Simulation summary

Compound & Space group & Case & Functional & Remark & Isotropic ⁶⁹Ga hyperfine coupling a [MHz] & Axial ⁶⁹Ga hyperfine coupling b (A∥ = a + 2b) [MHz] \\
\hline
wurtzite GaN & P63mc & Cr on Ga's site, charge 0, spin 3/2, about C1 symmetry, nucleus: Ga with 4 N at 1.94 to 1.96 Å, 3.21 Å from the atom with the most spin & r2SCAN on HSE06 geometries & the isotropic part lacks core polarization; in a test radical the isotropic part was over 25% off the all-electron value & 22.8 & 1.11 \\